HfNbP (hafnium niobium phosphide) (No. 62) was studied in r2SCAN meta-GGA, where its calculated Eg equals 0.00 eV.
Within r2SCAN meta-GGA, BeGeS2Cl2 (No. 122) (temperature: 300) is found to have a r2SCAN Boltzmann-transport lattice thermal conductivity κl along the best-conducting direction at 300 K of 1.29 W/(m·K), an average LTC at 300 K excluding isotope scattering, from r2SCAN Boltzmann transport calculations of 1.16 W/(m·K), a relative weight of four-phonon processes in the scattering of heat-conducting phonons at 300 K (r2SCAN Boltzmann transport) of 11.0 %, a phonon MFP at 50% of cumulative κL at 300 K from the Boltzmann transport equation with r2SCAN of 29.7 nm, a lattice thermal conductivity along the a axis at 300 K from the Boltzmann transport equation with r2SCAN of 1.07 W/(m·K) and a b-axis lattice thermal conductivity at 300 K from the Boltzmann transport equation with r2SCAN of 1.07 W/(m·K).
Within r2SCAN meta-GGA, LiUCo2B8 (lithium uranium cobalt boride) (No. 26) is found to have a ρ of 6.93 g/cm^3, an E_hull (compound itself excluded from the hull) of 70 meV atom⁻¹, a cohesion energy of 5.83 eV per atom and a N(EF) of 0.20 per eV per atom.
Within r²SCAN+rVV10, the (10-13) surface plane of SnTe2 (tin telluride) (No. 164) is found to have a surface energy σ of 0.28 J/m2.
Within r2SCAN meta-GGA, Ni4CoMn4Li3Ge4 (No. 215) is found to have a volume of 12.2 A^3/atom.
YCoC (P4/mmm) was studied in r²SCAN, quasi-harmonic to first order, where its average Grüneisen parameter at 300 K (r2SCAN) equals 1.00 and its isochoric temperature derivative of pressure at 300 K from r2SCAN equals 2.19 MPa/K.
SrBi2O6 (strontium bismuth oxide) (No. 162) (temperature: 300, grain: 50) was studied in Boltzmann equation in PET-MAD, on a structure that the potential relaxed and DFT didn't, where its orientationally averaged lattice thermal conductivity κ_lat with grain-boundary scattering (d = 50 nm, T = 300 K, ML potential, BTE) equals 3.30 W/(m·K).
ZnPt3O7 (zinc platinum oxide) (No. 62) was studied in r²SCAN+U, where its formation energy from the elements equals -0.87 eV per atom.
Within HSE06 hybrid DFT, AgIrS2 (silver iridium sulfide) (No. 166) is found to have a calculated Eg of 1.85 eV.
Within Boltzmann equation in PET-MAD, on a structure that the potential relaxed and DFT didn't, BeGeB22As24 (No. 25) (temperature: 300) is found to have a proportion of heat-carrying phonon scattering due to 4-phonon interactions at 300 K (Peierls-Boltzmann equation, machine-learning force field) of 14.6 %, a Λ50 at 300 K (phonon BTE, MLIP) of 354.9 nm, a BTE-calculated a-axis lattice thermal conductivity κL at T = 300 K using a machine learning potential (MLP) of 223.73 W/(m·K), a κ_lat along the b axis at 300 K from the phonon Boltzmann equation with a machine-learned potential of 154.03 W/(m·K) and a c-axis κ_lat at 300 K from Boltzmann transport with a machine-learned force field of 123.95 W/(m·K).
Within r2SCAN meta-GGA, Ca6SiBi2 (P21/c) is found to have a ρ of 3.62 g/cm^3, an E_hull (compound itself excluded from the hull) of 134 meV atom⁻¹ and a cohesion energy of 3.08 eV per atom.
Within r2SCAN meta-GGA, TiCu7 intermetallic (No. 225) is found to have a formation energy from the elements of 0.09 eV per atom.
Within HSE06 hybrid DFT, BeThO3 (beryllium thorium oxide) (No. 221) is found to have a calculated Eg of 3.99 eV.
Within r²SCAN+rVV10, cubic Mo2HfO8 (No. 198) is found to have a volume of 17.3 A^3/atom.
Within vdW-DF3-opt2, HfWTe2 (hafnium tungsten telluride) (No. 11) is found to have a ρ of 10.34 g/cm^3, an E_hull (compound itself excluded from the hull) of 530 meV atom⁻¹ and a N(EF) of 0.33 per eV per atom.
The (21-31) surface of Zn3BeSi2O8 (R3) was studied in r2SCAN meta-GGA, where its surface energy σ equals 1.11 J/m2.
Within r²SCAN, from the optical spectrum, Y9Sn4Se10 (yttrium tin selenide) (No. 8) is found to have an intraband plasma frequency of 3.49 eV.
Ti5RhSb3 (titanium rhodium antimonide) (No. 193) was studied in DFT (PBEsol), where its shear modulus of elasticity equals 51 GPa and its E equals 136 GPa.
NaGa3Se2O8F6 (No. 166) was studied in G0W0 from r²SCAN (with r²SCAN's spin-orbit coupling added), where its calculated minimum direct band gap (G0W0+SOC) equals 7.35 eV and its calculated energy of the minimum direct gap above Eg in G₀W₀ with SO coupling equals 0.00 eV.
CrGeNbN4 (P4122) was studied in a learned potential, harmonic, on a structure that the potential relaxed and DFT didn't, where its wavenumber of the lowest-lying q = 0 optical phonon computed with an ML potential (negative for an unstable mode) equals -136 cm⁻¹, its maximum phonon frequency at Γ from a machine-learned interatomic potential (no NAC) equals 844 cm⁻¹, its minimum phonon frequency over cell-doubling q-points with a machine-learned interatomic potential (negative values denote imaginary frequencies) equals -122 cm⁻¹, its MLIP minimum phonon frequency ω_min (negative if imaginary, otherwise 0) equals -136 cm⁻¹ and its phonon ω_max (MLIP) equals 844 cm⁻¹.
Ba3GaO5 (I4/mcm) was studied in r2SCAN meta-GGA, where its largest local moment equals 0.50 μ_B, its magnetization equals 0.08 T, its unsigned degree of spin polarisation at EF equals 100 % and its energy by which FM order is favored over the best competing order equals 24 meV per magnetic atom.
Within r2SCAN meta-GGA, Ag2ZnSiTe4 (I-4) is found to have a shear modulus of elasticity of 17 GPa and an E of 46 GPa.
GaBO3 (No. 167) (temperature: 300, mass of: Ga, mass: 192.0) was studied in Boltzmann equation in PET-MAD, on a structure that the potential relaxed and DFT didn't, with Ga's mass set to 192, where its mean phonon thermal conductivity at 300 K from ML-potential Boltzmann transport with mass substitution on one element equals 12.66 W/(m·K), its largest eigenvalue of the κl tensor at 300 K (Peierls–Boltzmann equation, machine-learned force field, mass of one species rescaled) equals 14.00 W/(m·K), its smallest principal value of the MLIP-based BTE lattice thermal conductivity tensor at 300 K with the mass of one element artificially altered equals 12.00 W/(m·K), its lattice thermal conductivity anisotropy ratio κ_max/κ_min at 300 K (BTE, machine-learned potential, one element's mass changed) equals 1.17, its average isotopically pure lattice thermal conductivity at 300 K (BTE, machine-learning potential, atomic mass of one element changed) equals 13.15 W/(m·K) and its MLIP-BTE average phonon linewidth normalized by frequency at 300 K with mass substitution on one element equals 1.18 %.
Within r²SCAN+U with independent particles and r²SCAN+U's gap, Ca2FeOsO6 (calcium iron osmium oxide) (No. 29) is found to have a spread in the absorption edge across light polarizations of 0.19 eV, an independent-particle electronic dielectric constant of 6.98, an abs. coeff. (589 nm) of 21.51 per μm and a photovoltaic efficiency limit for an absorber thickness of 50 nm of 19.9 %.
Within HSE06, on the structure from r²SCAN+D4, PtS2 (platinum sulfide) (No. 166) is found to have an ion-clamped dielectric constant from the HSE06 hybrid functional of 10.20.
Within r2SCAN meta-GGA, AlCdSiAs3 (No. 144) is found to have a formation energy from the elements of -0.32 eV per atom.
Ag4CuI5 (silver copper iodide) (No. 82) was studied in DD-r²SCANH with spin-orbit coupling, where its difference between the lowest direct and fundamental band gaps (E_dir − Eg) in DD-r2SCANH equals 0.00 eV.
Nb3Mo2TcAl2 intermetallic (No. 5) was studied in r2SCAN meta-GGA, where its energy width of the hyperbolic regime equals 0.00 eV, its chroma equals 1, its CIE L* equals 80, its colour coordinate a* equals 0.00, its color coordinate b* equals -1 and its minimum plasma energy over polarizations equals 2.54 eV.
Hf2O (hafnium oxide) (No. 164) was studied in r2SCAN meta-GGA, where its electrical resistivity due to phonon scattering at 300 K in the direction of highest conductivity, calculated with r²SCAN equals 14.45 μΩ·cm, its r2SCAN electrical resistivity anisotropy ratio (max/min) equals 2.11, its ρph(77 K) from Ziman's formula with r2SCAN equals 2.97 μΩ·cm, its temperature coefficient of the phonon-limited resistivity at 300 K in r2SCAN equals 0.382 % per K, its Drude momentum relaxation time at T = 300 K calculated with r²SCAN equals 11.6 fs and its Drude plasma frequency calculated with r2SCAN equals 4.36 eV.
Ca5Y3Te8 (calcium yttrium telluride) (No. 123) was studied in r²SCAN+rVV10, where its ρ equals 5.05 g/cm^3, its E_hull (compound itself excluded from the hull) equals 20 meV atom⁻¹, its cohesion energy equals 4.53 eV per atom and its N(EF) equals 0.28 per eV per atom.
TiScCuBSe2 (No. 156) was studied in r2SCAN meta-GGA, where its formation energy from the elements equals -0.75 eV per atom.
Within r2SCAN meta-GGA, Mg2Si5O12 (No. 13) is found to have a static dielectric constant of 6.1.